{"compound": "TcSn15Ge8Si7Te", "space_group": "P1", "method": "HSE", "calculated band gap [eV]": 0.00}
{"compound": "Li3BaCaPN4", "space_group": "P2_1", "method": "r²SCAN", "remark": "without LO-TO splitting", "top optical phonon [cm-1]": 830}
{"compound": "δ1-MoN", "system": "(0001)-oriented surface", "method": "r²SCAN", "work function [eV]": 5.80, "observed": "MoN (phase not stated): work function 5.33 eV (capacitor top electrode material)"}
{"compound": "full-Heusler ScCo2Si", "system": "(331)-oriented surface", "method": "r²SCAN", "surface energy [J/m2]": 2.04}
{"compound": "ZnInGaSnAs2P2", "space_group": "P1", "method": "r²SCAN+rVV10", "density [g/cm³]": 5.08, "energy above competing phases [meV/atom]": 17, "cohesive energy [eV/atom]": 3.33}
{"compound": "Ta11Ru6Hg2", "space_group": "I4/mmm", "method": "r²SCAN", "volume [Å³/atom]": 17.0}
{"compound": "NiCu12Ga3", "space_group": "P4/mmm", "system": "(114) surface", "method": "RPBE", "remark": "on (114), next to Cu and Ni", "energy of H2's fragments side by side in RPBE [eV]": -0.54}
{"compound": "MgTa2C", "space_group": "P-3m1", "method": "r²SCAN", "net moment [μB/atom]": 0.00}
{"compound": "Li5PbGa3F18", "space_group": "P321", "method": "r²SCAN+rVV10", "net moment [μB/atom]": 0.00}
{"compound": "Na6Ti14N21", "space_group": "P-3", "method": "r²SCAN", "net moment [μB/atom]": 0.00}
{"compound": "YGe", "space_group": "Pnma", "method": "r²SCAN", "shear modulus [GPa]": 61, "Young's modulus [GPa]": 148}
{"compound": "ScPt7", "space_group": "Fm-3m", "method": "GGA-PBEsol", "density [g/cm³]": 19.18, "energy above competing phases [meV/atom]": 19, "states at Fermi level [per eV per atom]": 1.13}
{"compound": "Ti4NiBi2", "space_group": "I4/mcm", "method": "r²SCAN", "calculated band gap [eV]": 0.00}
{"compound": "D019 La3Al", "method": "r²SCAN", "energy of formation [eV/atom]": -0.26}
{"compound": "Li2Ag8Pb5Mg5S20", "space_group": "C2", "method": "r²SCAN+rVV10", "net moment [μB/atom]": 0.00}
{"compound": "ordered HfSn0.5Si0.5", "space_group": "Pmma", "method": "r²SCAN", "bulk modulus [GPa]": 126}